Task: estimate the AM05 result for Mg3Zn2CdS3Se3 [Cm] (remark: doubtful: it includes the strain energy of another functional's geometry).
Answer: E_form -0.95 eV/atom

Q: What does DFT-PBEsol give for Mg4ZnGa [P4/mmm]?
A: The E_form is -0.06 eV/atom.

Q: What does DFT-PBEsol give for LaPdGe2 [Cmcm]?
A: The E_form is -0.89 eV/atom.

Q: What does DFT-PBEsol give for Al7RhNi6Ag2 [I-42m]?
A: The E_form is -0.42 eV/atom.

Task: estimate the DFT (LDA) result for CaMgPd [Pnma] (remark: doubtful: it includes the strain energy of another functional's geometry).
Answer: E_form -0.61 eV/atom

Q: What does r2SCAN+rVV10 give for CsRbS2 [Imm2]?
A: The E_form is -1.17 eV/atom.

Q: What does DFT-PBEsol give for Hf5ScAu8 [Amm2]?
A: The E_form is -0.60 eV/atom.

Q: What does DFT-r2SCAN give for Pd2CuAl3 [P-3m1]?
A: The E_form is -0.70 eV/atom.

Task: estimate the DFT (LDA) result for BaAg2BSe4 [I-42m] (remark: doubtful: it includes the strain energy of another functional's geometry).
Answer: E_form -0.65 eV/atom

Task: estimate the DFT-HSE06 result for Li2TlCl3 [Immm].
Answer: E_form -1.65 eV/atom

Q: What does PET-OMat-S (machine-learned potential) give for Cu12AlSn3 [P-6m2]?
A: The E_form is -0.04 eV/atom.

Q: What does SG4 give for Mg3La2Zn3 [R3m] (remark: doubtful: it includes the strain energy of another functional's geometry)?
A: The E_form is -0.25 eV/atom.

Q: What does PET-OMat-S (machine-learned potential) give for NbV7B8 [C2]?
A: The E_form is -0.79 eV/atom.

Q: What does MACE-MPA-0 (machine-learned potential) give for CoCu4NiAl6 [P2/m]?
A: The E_form is -0.35 eV/atom.

Task: estimate the MS0 result for MgLa6Sn [P4/mmm].
Answer: E_form -0.28 eV/atom

Q: What does HSE06+D3(BJ) give for ScSbS3 [C2/m] (remark: doubtful: it includes the strain energy of another functional's geometry)?
A: The E_form is -1.17 eV/atom.